{"formula": "Cd3BeSe4", "sg": "P-43m", "xc": "a model fitted to full electron-phonon transport (PBEsol, on bands fitted to HSE06's)", "maximum n-type power factor [μW/(cm K²)]": 5.4}
{"formula": "Ag2InAlSe4", "sg": "I-4", "xc": "a model fitted to full electron-phonon transport (PBEsol, on bands fitted to HSE06's)", "maximum n-type power factor [μW/(cm K²)]": 7.8}